Calculated properties

We ran PBE on monoclinic ordered In0.4Ga0.6P [No. 5] and found that its mean P-site bond distance (CN = 4) is 2.464 angstrom.
We ran PBEsol on La2FeAlO6 [Fm-3m] and found that its lattice parameter along the a axis is 7.539 angstrom, its density ρ is 7.078 g/cc and its mean NN distance is 2.034 angstrom.